Formula & Space group & Case & Method & Remark & Formation energy [eV] & measured \\
\hline
GaInNAs & P3m1 & neutral arsenic vacancy, 36-atom cell, from the pure elements & DFT-PBEsol & - & 1.76 & - \\
ordered Al0.2Sc0.8N & R-3m & neutral aluminum vacancy, 40-atom cell, from the pure elements & MACE-MPA-0 (machine-learned potential) & - & 6.77 & - \\
CuAu-ordered Ga0.5Al0.5As & P-4m2 & neutral arsenic vacancy, 64-atom cell, from the pure elements & PET-OMat-S (machine-learned potential) & - & 3.33 & - \\
Ca6PBiCl6 & P4/mmm & neutral copper at an interstitial site, 28-atom cell, from the pure elements & DFT-PBE & - & 2.24 & - \\
Zn2Hg2S3Se & P3m1 & neutral zinc-on-mercury antisite defect (next to 1 S and 3 Se), 32-atom cell, from the pure elements & DFT (LDA) & doubtful: it includes the strain energy of another functional's geometry & -0.93 & - \\
Ta2W3Ge5Si5 & Cm & neutral Si vacancy (next to 3 Ge, 2 Si, 1 Ta and 4 W), 45-atom cell, from the pure elements & DFT-PBE & doubtful: it includes the strain energy of another functional's geometry & 2.01 & - \\
tungsten molybdenum silicide (W2MoSi6) & C222 & neutral tungsten vacancy, 36-atom cell, from the pure elements & DFT-PBEsol & - & 2.43 & - \\
BiFeO2S & P4mm & neutral Fe-on-Bi antisite, 30-atom cell, from the pure elements & DFT (LDA) & doubtful: it includes the strain energy of another functional's geometry & 1.44 & - \\
Cd2TeSe & P-4m2 & neutral Se vacancy, 32-atom cell, from the pure elements & DFT-PBEsol & doubtful: it includes the strain energy of another functional's geometry & 2.87 & - \\
zinc-blende AlP & F-43m & neutral copper at an interstitial site, 54-atom cell, P-rich & DFT-PBE & doubtful: it includes the strain energy of another functional's geometry & 1.68 & - \\
GeSi2N4 & P21/m & neutral Ge vacancy, 28-atom cell, from the pure elements & SevenNet-0+D3(BJ) (machine-learned potential) & - & 9.10 & - \\
MoWSe2Te2 & P3m1 & neutral molybdenum vacancy, 24-atom cell, from the pure elements & DFT-PBE & doubtful: it includes the strain energy of another functional's geometry & 3.45 & - \\
cadmium sulfide (CdS) & I-4m2 & neutral oxygen at an interstitial site, under +2% of biaxial strain in the (001) plane, 32-atom cell, Cd-rich & MACE-MPA-0 (machine-learned potential) & - & -0.15 & - \\
TaN & P-3m1 & neutral Ta vacancy, 36-atom cell, N-rich & DFT-PBEsol & - & 0.47 & - \\
intermetallic MoRu2Ir2Al4 & P3m1 & neutral aluminum vacancy (next to 6 Al and 4 Ir), 36-atom cell, from the pure elements & DFT-PBEsol & doubtful: a label or description may not fit the structure that was computed & 1.30 & - \\
Hf3ZrCN3 & R3m & neutral Hf vacancy (site 2 of 3), 32-atom cell, from the pure elements & DFT-PBE & - & 2.20 & - \\
zinc-blende InSb & F-43m & neutral In vacancy, 32-atom cell, In-rich & DFT-PBEsol & - & 2.32 & - \\
indium aluminum antimonide (In2AlSb3) & P3m1 & neutral fluorine at an interstitial site, 24-atom cell, from the pure elements & PET-MAD-S 1.6 (machine-learned potential) & - & -3.29 & - \\
Al3PAs2 & I-4m2 & neutral aluminum-on-arsenic antisite defect, 30-atom cell, from the pure elements & DFT-PBE & - & 3.81 & - \\
Ti & Fm-3m & neutral Ti vacancy, 27-atom cell, from the pure elements & DFT (LDA) & doubtful: it includes the strain energy of another functional's geometry & 2.14 & Ti (P63/mmc): vacancy formation energy = 1.27 eV \\
TaSi2 & Fddd & neutral Ta vacancy, 36-atom cell, Ta-rich & PET-OMAD-S (machine-learned potential) & - & 3.26 & - \\
intermetallic CoPdNi & P3m1 & neutral nickel vacancy, 27-atom cell, from the pure elements & PET-OMat-S (machine-learned potential) & - & 1.62 & - \\
intermetallic TiNbRu4Al2 & R-3m & neutral ruthenium vacancy (next to 4 Al, 3 Nb and 1 Ti), 32-atom cell, from the pure elements & DFT-r2SCAN & doubtful: it includes the strain energy of another functional's geometry & 2.69 & - \\
Bi2Sb2Se3Te3 & Cm & neutral selenium vacancy (site 2 of 3), 30-atom cell, from the pure elements & PBE+D3 & doubtful: it includes the strain energy of another functional's geometry & 1.95 & - \\
GeSi2 & Cm & neutral Si vacancy (site 8 of 8), 36-atom cell, Ge-rich & DFT-PBEsol & doubtful & 2.73 & - \\
HfSiC2 & Cmc2_1 & neutral carbon vacancy (next to 3 Hf and 1 Si), under +1.5% of biaxial strain in the (10-10) plane (on the ordered crystal's own axes), 32-atom cell, from the pure elements & r2SCAN+D3(BJ) & doubtful: it includes the strain energy of another functional's geometry & 1.75 & - \\
titanium niobium molybdenum nitride (TiNb2MoN4) & P3m1 & neutral molybdenum-on-niobium antisite defect (site 2 of 2), 32-atom cell, from the pure elements & PET-OMat-S (machine-learned potential) & - & 0.97 & - \\
Hf6Al2CN & C2/m & neutral Al-on-Hf antisite (next to 1 C and 1 N), 30-atom cell, from the pure elements & DFT-PBEsol & - & 1.58 & - \\
titanium carbide (Ti8C5) & R-3m & neutral nitrogen at an interstitial site, 26-atom cell, Ti-rich & DFT-PBE & doubtful: it includes the strain energy of another functional's geometry & -3.75 & - \\
trigonal GeSb4Te7 & - & neutral antimony vacancy (site 2 of 2), 36-atom cell, from the pure elements & AM05 & doubtful: it includes the strain energy of another functional's geometry & 1.60 & - \\
Ge6S3Se2Te & P3m1 & neutral selenium vacancy (site 1 of 2), 36-atom cell, from the pure elements & DFT-PBEsol & - & 2.48 & - \\
ordered InAs0.4Sb0.6 & Cm & neutral arsenic vacancy (site 1 of 2), 30-atom cell, from the pure elements & PET-OMat-S+D3(BJ) (machine-learned potential) & - & 1.94 & - \\